First-principles data

Within DD-r2SCANH, AgH2OCl (Pmma) (-2% biaxial strain in the (001) plane) is found to have a calculated VBM–CBM gap of 4.3 eV.
Within PET-OMat-S (machine-learned potential), Mo2Se2SnTe4 (P3m1, #156) (remark: doubtful: it includes the strain energy of another functional's geometry) is found to have an enthalpy of formation of -0.2 eV atom⁻¹.
HfPt4Sb4Ti2 (Fmm2, #42) was studied in DFT (PBEsol) (remark: doubtful: it relaxed to a cell whose proportions differ from the given one's by over 8%), where its average volume per atom equals 22 Å^3/atom.
AuCa2P (R3m, #160) was studied in HSE06 hybrid DFT, where its electron effective mass equals 0.40 m_0.